Simulation summary

Task: estimate the HSE06 result for a vanadium dopant on a Ga site in α-gallium oxide (Δμi = 0 for all elements, relative to the elemental phases) (remark: a hybrid suits this metal reservoir poorly; not checked against measurements).
Answer: E_form (EF at midgap) -2.34 eV, q minimizing the formation energy E_f(q) at EF = Eg/2 above the VBM 1 e, E_f(q = +2, EF = E_VBM) -6.47 eV, E_f(q = +1, EF = E_VBM) -4.66 eV, E_f(q = 0, EF = E_VBM) -2.02 eV and E_f(q = -1, EF = E_VBM) 2.59 eV

Task: estimate the r²SCAN on r²SCAN+rVV10 geometries result for a Cl atom (in Cl3OW; bonded to W, and to 2 Mo of the surface) of reacted WOCl4 (split into Cl3OW (on Mo) and Cl (on Mo)) on clean (110) surface of molybdenum (areal coverage of 0.89 per square nanometer) (remark: other products may be lower).
Answer: Bader charge on Cl in the ground state -0.62 e, atoms-in-molecules (AIM) charge on Cl with the core vacancy present and its charge counted -0.11 e and Bader electrons gained by the adsorbate upon core-hole creation (overestimates the charge transfer) 0.65

Q: What does r2SCAN give for interstitial P in iridium monosilicide (IrSi) (Pnma, No. 62) (lowest-energy site, P kicks out Si and occupies its site, P coordinated by 6 Ir and 2 Si, host Si displaced off-lattice) (remark: rough, from a coarse k-mesh)?
A: The trace of the relaxation volume tensor is 13.8 Å3.

Task: estimate the r²SCAN on HSE06 geometries result for La on Zr's site next to a vacancy of O in monoclinic ZrO2 (P21/c) (charge +2, spin 1/2, on the O site with 3 Zr at a mean 2.09 Å, about C1 symmetry, nucleus: Zr with 6 O at 1.98 to 2.15 Å, 2.15 Å from the atom with the most spin).
Answer: CQ(⁹¹Zr) 53.1 MHz and atomic spin population (Voronoi partitioning) -0.022 electrons

Q: What does HSE06 on r²SCAN+rVV10 geometries give for layer-ordered tetragonal (P42/nmc) HfO2 with La on 12.5% of cation sites and compensating vacancies on 3.12% of O sites, the dopants filling adjacent cation planes in turn perpendicular to the a axis of the polar phase (relaxed lattice, Hf28La4O62 simulation cell) (remark: not checked against measurements; the tetragonal cell is distorted, and is tetragonal only on average)?
A: The highest occupied state relative to that of the ferroelectric Pca2_1 phase (anion alignment) is -0.07 eV and the conduction-band offset relative to the polar Pca21 phase (anion-aligned) is 0.44 eV.

Task: estimate the r2SCAN result for an In atom (bonded to 5 O; to 6 O without the defect; 2.97 Å from the defect) at interstitial H (charge +1; as a hydroxyl; nearest metals In at 2.4 Å, In at 2.4 Å, In at 3.0 Å, Ga at 3.1 Å and Ga at 3.1 Å) in In-Ga-O in the amorphous phase (In:Ga at. ratio 2:1) (remark: not checked against measurements; a learned potential made the glass; without the cell's charged background, about 0.2 eV higher per unit of positive charge; with the core hole its sign may differ).
Answer: In 1s binding energy shift in the initial-state approximation, relative to the In mean in the pristine film 0.15 eV and In 1s BE shift (initial state only, same atom, defective minus pristine) 0.11 eV

Q: What does r2SCAN give for an O atom (bonded to 3 Ga; 2.71 Å from the defect) at an O vacancy (charge 0; the missing O was bonded to 2 In and 2 Ga; nearest metals In at 1.8 Å, Ga at 2.1 Å, Ga at 2.1 Å, In at 2.6 Å and Ga at 3.3 Å) in In-Ga-O in the amorphous phase (In:Ga at. ratio 1:2) (remark: such values missed their lab check; a learned potential made the glass)?
A: The NQCC C_Q for ¹⁷O is 6.51 MHz and the η (EFG) is 0.24.

Q: What does DLPNO-CCSD(T)/CBS//B3LYP-D4 plus ωB97M-V/SMD solvation give for wet-chemical Si-H bond oxidation by aqueous H2O2 in a SiH(SiH3)2-H cluster representing silicon (4 additional H2O treated explicitly, etchant at 1 mol dm⁻³, oxidation in one elementary step as an alternative to the lowest route found) (remark: this method missed its lab check)?
A: The activation free energy at 25 °C (largest rise from the reactants or any earlier minimum) is 152.3 kJ mol⁻¹.

Task: estimate the HSE06 result for a Si-on-Hf antisite adjacent to a La dopant on a Hf site in hafnon (hafnium silicate) (lowest-energy configuration for each charge state) (remark: not checked against measurements).
Answer: relaxation volume in charge state -1 with the Fermi level at the valence band maximum 9.0 Å3, defect relaxation volume in charge state -1 at EF = E_CBM 5.0 Å3, ∂E^f/∂ε_biax, (001) plane, tensile ε > 0, q = -1, EF = VBM -185 meV/%, dE_f/dε for uniaxial stress ∥ [100] (ε > 0 in tension, q = -1, EF = E_VBM, min. over orientations) -203 meV/% and maximum strain derivative of the defect formation energy over orientations, uniaxial tension along [100], charge state -1, Fermi level at the VBM 27 meV/%

Task: estimate the r2SCAN result for the nearest metal to an H on metal at an O vacancy holding one H (charge -1; with two electrons trapped on metals) in amorphous 3:2:1 indium-gallium-zinc oxide (remark: such values missed their lab check, which had only other elements; a learned potential made the glass; most sites may ionize in a larger cell; some sites include a lasting rearrangement of the glass; most sites are probably less stable than at charge +1).
Answer: absolute value of C_Q(¹¹⁵In), averaged over 12 In-occupied sites 269 MHz, smallest absolute ¹¹⁵In quadrupole coupling constant C_Q among 12 sites where the atom is In 56 MHz, largest ¹¹⁵In NMR quadrupolar coupling magnitude C_Q among 12 sites where the atom in question is indium 525 MHz, site-to-site variation in the absolute ¹¹⁵In quadrupole coupling constant C_Q (1σ, 12 indium sites) 153 MHz, ¹¹⁵In quadrupole coupling constant magnitude C_Q averaged over the 9 sites where the ¹¹⁵In bonds to 4 O and 1 H 307 MHz and ¹¹⁵In quadrupole coupling constant magnitude C_Q averaged over the 3 sites where the ¹¹⁵In bonds to 5 O and 1 H 153 MHz

Task: estimate the binary-encounter-Bethe (BEB) theory on G0W0 levels//ωB97X-D3(BJ) result for gaseous Sc(SMe)3 (name: tris(methanethiolato)scandium) (remark: not checked against measurements).
Answer: maximum of the total ionization cross section σ_ion(E) for electron collisions 26.0 Å² and incident electron energy at maximum ionization cross section 64 eV

Q: What does RPBE give for an Os adatom on Pt(100) (remark: the same calculation in r2SCAN+rVV10 missed its lab check on barriers; the adatom is metastable, as it's lower once it enters or rearranges the surface)?
A: The lowest hopping diffusion barrier is 1.461 eV and the barrier for replacement of a surface-layer atom by the adatom (exchange process) is 0.066 eV.